Simulation summary

Cr2MnZnN in Amm2 was studied in DFT-r2SCAN, where its zz component of the Cr electric-field-gradient tensor in its principal axis system equals -5.46 ×10²¹ V/m², its chromium electric field gradient (EFG) asymmetry parameter equals 0.07, its size of the Cr NMR quadrupolar coupling C_Q equals 19.8 MHz, its position of the highest-frequency peak in the chromium NQR spectrum equals 9.91 MHz, its zz component of the Mn electric-field-gradient tensor in its principal axis system equals -6.76 ×10²¹ V/m² and its manganese electric field gradient (EFG) asymmetry parameter equals 0.25.